DFT results

HSE06 run on tetragonal P42/nmc ZrO2 co-doped with Gd on 3.12% of cation sites and F on 1.56% of anion sites, stress-free, one quasi-random Zr31GdO63F cell (remark: not checked against measurements) finished: pseudocubic short-axis length = 5.089 Å, intermediate pseudocubic lattice constant = 5.089 Å, maximum pseudocubic lattice parameter = 5.215 Å
LDA run on tetragonal (P42/nmc) HfO2 with Pr on 6.25% of the cation sites and compensating vacancies on 1.56% of the O sites, stress-free, one quasi-random Hf30Pr2O63 cell (remark: not checked against measurements; the tetragonal cell is distorted, and is tetragonal only on average) finished: pseudocubic short-axis length = 5.052 Å, intermediate pseudocubic lattice constant = 5.053 Å, maximum pseudocubic lattice parameter = 5.118 Å
LDA run on monoclinic (P21/c) ZrO2 with La on 3.12% of the cation sites, Y on 3.12% of the cation sites and compensating vacancies on 1.56% of the O sites, stress-free, one quasi-random Zr30LaYO63 cell (remark: not checked against measurements) finished: pseudocubic short-axis length = 5.106 Å, intermediate pseudocubic lattice constant = 5.203 Å, maximum pseudocubic lattice parameter = 5.256 Å
PBEsol run on ZrO2 in the tetragonal P42/nmc structure with Sr replacing 3.12% of the cations, charge-balanced by vacancies on 1.56% of the O sites, clamped to the polar phase's (111) plane at -1% biaxial strain, in its own lowest orientation, one quasi-random Zr31SrO63 cell (remark: not checked against measurements) finished: pseudocubic short-axis length = 5.081 Å, intermediate pseudocubic lattice constant = 5.081 Å, maximum pseudocubic lattice parameter = 5.180 Å
r²SCAN+rVV10 run on Hf0.75Zr0.25O2 in the tetragonal P42/nmc structure with Sr replacing 6.25% of the cations, charge-balanced by vacancies on 3.12% of the O sites, stress-free, one quasi-random Hf23Zr7Sr2O62 cell (remark: not checked against measurements; the tetragonal cell is distorted, and is tetragonal only on average) finished: pseudocubic short-axis length = 5.108 Å, intermediate pseudocubic lattice constant = 5.112 Å, maximum pseudocubic lattice parameter = 5.154 Å
LDA run on Hf0.5Zr0.5O2:Nb,N (P21/c monoclinic) with 12.5% cation-site Nb and 6.25% anion-site N, stress-free, one quasi-random Hf14Zr14Nb4O60N4 cell (remark: not checked against measurements) finished: pseudocubic short-axis length = 5.052 Å, intermediate pseudocubic lattice constant = 5.136 Å, maximum pseudocubic lattice parameter = 5.229 Å
r²SCAN run on Hf0.5Zr0.5O2, tetragonal, S.G. P42/nmc, cation sites 12.5% Sc and 12.5% Ta, stress-free, one quasi-random Hf12Zr12Sc4Ta4O64 cell (remark: not checked against measurements; the tetragonal cell has distorted in this method) finished: pseudocubic short-axis length = 5.062 Å, intermediate pseudocubic lattice constant = 5.078 Å, maximum pseudocubic lattice parameter = 5.257 Å
r²SCAN run on Sr-doped m-Hf0.5Zr0.5O2 (P21/c), 9.38 cat% Sr, with 4.69% compensating O vacancies, stress-free, one quasi-random Zr15Hf14Sr3O61 cell (remark: not checked against measurements) finished: pseudocubic short-axis length = 5.176 Å, intermediate pseudocubic lattice constant = 5.219 Å, maximum pseudocubic lattice parameter = 5.333 Å
r²SCAN run on monoclinic (P21/c) Hf0.5Zr0.5O2 with Dy on 6.25% of the cation sites and compensating vacancies on 1.56% of the O sites, stress-free, one quasi-random Hf15Zr15Dy2O63 cell (remark: not checked against measurements) finished: pseudocubic short-axis length = 5.169 Å, intermediate pseudocubic lattice constant = 5.211 Å, maximum pseudocubic lattice parameter = 5.338 Å
r²SCAN+rVV10 run on Gd,Ce-codoped m-HfO2 (P21/c), 12.5% Gd and 6.25% Ce per cation site, compensating V_O on 3.12% of O sites, stress-free, one quasi-random Hf26Gd4Ce2O62 cell (remark: not checked against measurements) finished: pseudocubic short-axis length = 5.192 Å, intermediate pseudocubic lattice constant = 5.203 Å, maximum pseudocubic lattice parameter = 5.362 Å
PBEsol run on Sc-doped polar orthorhombic Hf0.5Zr0.5O2 (Pca2₁) with Sc on 6.25% of cation sites and charge-compensating vacancies on 1.56% of O sites, clamped to the polar phase's (111) plane at +1% biaxial strain, in its own lowest orientation, one quasi-random Hf15Zr15Sc2O63 cell (remark: not checked against measurements) finished: pseudocubic short-axis length = 5.050 Å, intermediate pseudocubic lattice constant = 5.090 Å, maximum pseudocubic lattice parameter = 5.252 Å
r²SCAN+rVV10 run on antipolar o-Hf0.5Zr0.5O2 (Pbca) with Ce substituted at 18.8% of the cation sites, stress-free, one quasi-random Hf13Zr13Ce6O64 cell finished: pseudocubic short-axis length = 5.109 Å, intermediate pseudocubic lattice constant = 5.146 Å, maximum pseudocubic lattice parameter = 5.291 Å
r²SCAN+rVV10 run on antipolar o-ZrO2 (Pbca) with C substituted at 6.25% of the cation sites, stress-free, one quasi-random Zr30C2O64 cell (remark: not checked against measurements) finished: pseudocubic short-axis length = 5.048 Å, intermediate pseudocubic lattice constant = 5.091 Å, maximum pseudocubic lattice parameter = 5.248 Å
PBEsol run on monoclinic (P21/c) HfO2 with Al on 3.12% of the cation sites, Gd on 3.12% of the cation sites and compensating vacancies on 1.56% of the O sites, stress-free, one quasi-random Hf30AlGdO63 cell (remark: not checked against measurements) finished: pseudocubic short-axis length = 5.109 Å, intermediate pseudocubic lattice constant = 5.174 Å, maximum pseudocubic lattice parameter = 5.262 Å
LDA run on antipolar orthorhombic (Pbca) Hf0.5Zr0.5O2 with Si on 6.25% of the cation sites, clamped to the polar phase's (111) plane at +1% biaxial strain, in its own lowest orientation, one quasi-random Hf15Zr15Si2O64 cell (remark: not checked against measurements) finished: pseudocubic short-axis length = 4.989 Å, intermediate pseudocubic lattice constant = 5.021 Å, maximum pseudocubic lattice parameter = 5.193 Å
PBEsol run on (Sc, F)-codoped Pbcn ZrO2 with 6.25% of the cations replaced by Sc and 3.12% of the anions by F, stress-free, one quasi-random Zr30Sc2O62F2 cell (remark: not checked against measurements) finished: pseudocubic short-axis length = 4.983 Å, intermediate pseudocubic lattice constant = 5.199 Å, maximum pseudocubic lattice parameter = 5.670 Å